compound	symmetry	theory	remark	bulk over shear modulus	longitudinal sound speed [km/s]	transverse sound speed [km/s]	mean sound speed [km/s]	Debye temperature [K]	minimum lattice thermal conductivity [W/(m K)]
monoclinic CuCrZrS$_{4}$	Cm	DFT (r2SCAN)	-	2.14	5.09	2.73	3.05	336	0.80
tetragonal V$_{3}$Co$_{4}$Ga	P4/mmm	DFT (r2SCAN)	metallic, and in good metals electrons carry most of the heat	2.09	6.52	3.52	3.93	513	1.4